Co (cobalt) (P63/mmc, no. 194), cleavage along a (0001) plane doped with Ag at Co sites, Ag areal density 4.78 nm⁻², i.e. 1 per 4 in-plane primitive cells, uncharged cell, interlayer spacing 1.98 Å at the cut by RPBE on rescaled PBEsol geometries (remark: the same calculation in PBEsol missed its lab check) → segregation energy per Ag atom from the bulk to the relaxed fracture surface (negative for an embrittler) -1.34 eV, relative change in relaxed W_sep vs. the pure crystal -25.8 %